Calculations on GeSe₁₂Si₃Sn₂ (P1) with M06-SX (remark: doubtful: it includes the strain energy of another functional's geometry) yield a mixing energy relative to SnGe₂Se₆ and SnSi₂Se₆ in the C2/c structure of -0.259 meV atom⁻¹.